{"compound": "CuH₃NCl", "space_group": "I2₁3, #199", "system": "Cl-site O (OCl), 1-in-8 replacement", "method": "r²SCAN", "length of lattice vector a [Å]": 8.201, "average distance from the dopant site to its nearest neighbor [Å]": 1.739, "lattice volume change on a per-atom basis [%]": -5.655}
{"compound": "Al₂Cu₃Y", "space_group": "Cmmm, #65", "method": "r²SCAN", "length of lattice vector a [Å]": 5.238, "unit-cell edge length b [Å]": 8.746, "cell length c [Å]": 4.102}
{"compound": "gamma-CuTi-type AgTi", "system": "Ag-site Cd (CdAg), 1-in-16 replacement", "method": "r²SCAN", "length of lattice vector a [Å]": 2.906, "cell length c [Å]": 8.154, "average of the 12 shortest interatomic distances from the doping site [Å]": 2.940, "lattice volume change on a per-atom basis [%]": 0.490}
{"compound": "AgZrHf", "space_group": "P4/nmm, #129", "method": "r²SCAN", "length of lattice vector a [Å]": 3.144, "cell length c [Å]": 12.68}
{"compound": "Nb3Se5", "space_group": "P1", "system": "Cl substituting for Se (site 4 of 10), 1 in 30", "method": "r²SCAN", "length of lattice vector a [Å]": 6.084, "unit-cell edge length b [Å]": 7.480, "cell length c [Å]": 8.290, "average of the 4 shortest interatomic distances from the doping site [Å]": 2.659, "lattice volume change on a per-atom basis [%]": -0.054}
{"compound": "TaTiC₂", "space_group": "P4/mmm, #123", "method": "r²SCAN", "length of lattice vector a [Å]": 3.118, "cell length c [Å]": 4.400}
{"compound": "La6GaSn2", "space_group": "P-62m", "method": "r²SCAN", "length of lattice vector a [Å]": 8.293, "cell length c [Å]": 4.888, "density [g/cc]": 6.505, "average nearest-neighbor distance [Å]": 3.252, "shortest interatomic distance [Å]": 3.042}
{"compound": "MgPbSnSe3", "space_group": "P3m1", "system": "Bi substituting for Sn, 1 in 4", "method": "r²SCAN", "length of lattice vector a [Å]": 4.143, "cell length c [Å]": 10.48, "average of the 6 shortest interatomic distances from the doping site [Å]": 2.988, "lattice volume change on a per-atom basis [%]": 0.328}